Al3O4 (aluminum oxide) in Imma, 6 GPa
functional: RPBE
calculated electronic band gap: 0.00 eV

diniobium carbide (Nb2C) in Pnma, (001)-plane biaxial strain: +1.5%
functional: PBEsol
unit cell dimension a: 11.02 Å
b-axis lattice constant: 3.114 Å
c-axis length: 4.891 Å
D_calc: 7.831 g/cm3
⟨dNN⟩: 2.176 Å
min. C–1NN distance: 2.176 Å
expt.: unstrained Nb2C (phase not stated): density 7.85 g/cm³ (X-ray)